Calculated properties

isolated Mg adatom on W(100) by transition-state theory on PBEsol with r2SCAN+rVV10's prefactor (remark: the same calculation in r2SCAN+rVV10 missed its lab check on barriers) → rate constant k_hop(25 °C) per path, second easiest direction 7.6 s⁻¹, rate constant k_hop(100 °C) per path, second easiest direction 1900 s⁻¹, rate constant k_hop(250 °C) per path, second easiest direction 1.1e+06 s⁻¹, rate constant k_hop(400 °C) per path, second easiest direction 3.6e+07 s⁻¹